Calculated properties

* K2SrBe2F8 (R-3m, rhombohedral): r2SCAN net spin moment 0.00 μB per atom
* Cs3GaWO6 (P2): r2SCAN net spin moment 0.00 μB per atom
* In2Te3S2 (Cmc2_1, orthorhombic): r²SCAN+rVV10 electron DOS mass 0.90 m0, minimum directional electron effective mass 0.30 m0, electron effective mass in the heaviest direction 1.81 m0, energy of the next band above the CBM at the same k-point, relative to the CBM 0.42 eV, DOS effective mass m_d* for holes 2.02 m0, minimum eigenvalue of the hole effective-mass tensor 0.19 m0
* YS2F (Cmmm): r²SCAN+rVV10 average volume per atom 23.3 Å3/atom
* Ba5Sb2Te5F6 (P4mm): rev-vdW-DF2 ΔE_f -2.43 eV per atom
* Hg3Ta2O2F8 (P1, triclinic): r²SCAN+rVV10 with independent particles and HSE06's gap, at long wavelengths IPA birefringence Δn(0) in the static limit 0.843, static refractive index in the independent-particle approximation 2.13
* HgTi2Si2N5 (P-3m1, trigonal): r²SCAN+rVV10 flat-surface solar absorptance 48 %, localized surface plasmon resonance quality factor −ε_1/ε_2 at 633 nm 0.49, reflectance R at λ = 633 nm 52 %
* HfCuGe (I4/mmm, tetragonal): PBEsol intrinsic resistivity at 300 K 12.1 μΩ-cm
* SbAsI6 (R3, rhombohedral): r²SCAN+rVV10 net spin moment 0.00 μB per atom
* CrVO4-type InPO4 (Cmcm, orthorhombic): r2SCAN (remark: without LO-TO splitting) highest optical phonon frequency at Γ 1167 cm^-1
* monoclinic Na2ZrCl6: r2SCAN high-frequency dielectric constant ε_∞ 3.02
* RbBiTe2 (R-3m), temperature: 300: PET-OMAD, anharmonic (SCPH) (on a structure that the potential relaxed and DFT didn't) lowest static mode wavenumber in the superlattice at 300 K from SCPH using a machine-learned force field 21 cm^-1, static ω of the softest cell-doubling phonon (T = 300 K, SCPH, ML potential) 21 cm^-1, static ω(Γ) of the lowest optical mode, if IR-active, at T = 300 K (SCPH, MLIP) 51 cm^-1, anharmonicity measure σ^A at 300 K (SCPH, MLIP) 0.31, vibrational free energy at 300 K from SCPH with a machine-learned potential -84.8 meV/atom, SCPH stabilisation temperature with a machine-learned force field 0.0 K
* Be2VO3F3 (P21): r2SCAN high-frequency dielectric constant ε_∞ 2.69, minimum optical phonon frequency at q = 0 54 cm^-1, highest optical phonon frequency for q → 0 including the nonanalytic term 1078 cm^-1
* NaGeBO4 (R3c, rhombohedral): HSE06, on the structure from r²SCAN+rVV10 HSE06 electronic dielectric constant 2.31
* SrY2Te2Br4 (C2/m, monoclinic): r2SCAN volumetric mass density 4.11 g/cm3, formation energy with respect to competing phases 37 meV/atom, cohesive energy (E_coh) 4.25 eV per atom
* TlCa2SbTe4 (Cmmm, orthorhombic): LDA high-frequency dielectric constant ε_∞ 23.27, minimum optical phonon frequency at q = 0 37 cm^-1, highest optical phonon frequency for q → 0 including the nonanalytic term 197 cm^-1, mean Born dynamical charge on Tl 3.31 e, greatest of the three principal refractive indices 5.01